Calculated properties

RPBE on rescaled r2SCAN geometries predicts that a freestanding 1.86-nm-thick (100)-oriented thin film of cubic NiAl (Pm-3m) (13-atomic-layer slab, Al termination on both surfaces, 300 K, current ∥ [011]) (remark: not checked against measurements) has a width-normalized ballistic conductance of 24.6 G₀/nm, a G_ballistic/A of 1.00 ×10¹⁵ S/m², a conductance per unit cross section relative to bulk in the ballistic limit of 1.01 and a ratio of electrical conductivity to that of the bulk for a common constant relaxation time of 0.964. r2SCAN+rVV10 predicts that Ce-doped monoclinic Hf0.5Zr0.5O2 (P21/c) with 12.5% of cation sites substituted (Hf14Zr14Ce4O64 SQS supercell, one configuration, matched to the polar phase's (001) plane at 0% biaxial strain, own lowest-energy orientation) has a mean Born dynamical charge of Ce of 5.54 e, a mean Born dynamical charge of Hf of 5.24 e, a mean Born dynamical charge of Zr of 5.32 e and a mean Born dynamical charge of O of -2.66 e. r2SCAN+rVV10 predicts that the band of the antisymmetric C-H stretch of CH2 bonded to C and S (mixed with the antisymmetric C-H stretch of CH3 bonded to C; one mode per cell) at the reacting site after the step EtSH → SEt* + H* (EtSH dissociates at a bond to H) on clean Co(0001) (simulation cell of 0.8 nm²) (remark: the product may have lower forms) has a ⟨d⟩ of the stretching bonds of 1.092 Å, a bond-parallel Cartesian force constant k∥ between the two bonded atoms of 30.6 eV/Å² and a fraction of the band's vibrational character from the assigned motion of 76 %. r²SCAN predicts that a Ga atom (bonded to 4 O; 2.97 Å from the defect) at interstitial H (charge -1; as a hydroxyl; nearest metals Ga at 2.4 Å, Zn at 2.5 Å, Zn at 2.6 Å, Ga at 2.8 Å and Ga at 3.0 Å) in amorphous multicomponent oxide with In, Ga and Zn cations in a mole ratio of 1:1:4 (remark: such values missed their lab check; a learned potential made the glass; it may ionize in a larger cell; metals trap two of the electrons, and in HSE06 such forms are almost never as stable as charge +1) has a NQCC C_Q for Ga-71 of -8.8 MHz and an asymmetry parameter of the nuclear quadrupole interaction of 0.60. GGA-PBEsol gives polar orthorhombic (Pca21) HfO2 with Ca on 3.12% of the cation sites and compensating vacancies on 1.56% of the O sites ((111) thin film, in-plane biaxial strain -3%, one Hf31CaO63 quasirandom supercell, homogeneous ferroelectric switching with the path passing through the tetragonal polymorph) (remark: not checked against measurements; the tetragonal structure is no minimum here, so the path may pass by others) a ΔEsw (switching barrier) of 41.6 meV per formula unit, a ΔE between final and initial polarization states, E_final − E_initial, with dopants kept on their original sites of 25.0 meV per formula unit and a ferroelectric polarization Ps along c, half of the total reversal 2P_s of 54.1 μC cm⁻². r2SCAN+rVV10 gives polar orthorhombic (Pca21) Hf0.5Zr0.5O2 with Sr on 3.12% of the cation sites and compensating vacancies on 1.56% of the O sites ((001) film at +1% biaxial strain, one quasi-random Zr16Hf15SrO63 cell, single domain, axis 1 the long one and 3 along the polarization as counted from fluorite) a clamped-ion e33 of 0.57 C m⁻², an e33, ionic part of -2.34 C m⁻² and a clamped-ion elastic modulus C33 of 417 GPa. r²SCAN gives the complex formed by a Si substitutional on Hf and interstitial O in m-HfO2 (0 charge state, on the oxygen site with 4 hafnium neighbors between 2.14 and 2.25 Å) a q_Bader(O) for one atom 0.9 Å from the defect center of -0.81 e, a mean net Bader charge of 3 oxygen atoms located 2.0 Å from the center of the defect (algebraically lower of 2 site types there) of -1.47 e, a Bader charge on a single O atom at 2.0 Å from the defect centre, the higher of 2 distinct values there of -0.69 e, a mean QTAIM charge q(O) of 2 atoms 2.5 Å from the centre of the defect of -1.28 e, a q_Bader(O) for one atom 2.6 Å from the defect center of -1.44 e and a q_Bader(Hf) for one atom 3.1 Å from the defect center of 2.66 e. B2GP-PLYP-D3(BJ)//ωB97X-D3(BJ) gives the gas-phase dissociative electron attachment e⁻ + SnEt2Cl2 → SnEtCl2⁻ + C2H5 (remark: not checked against measurements) a thermochemical onset at 0 K of -0.40 eV.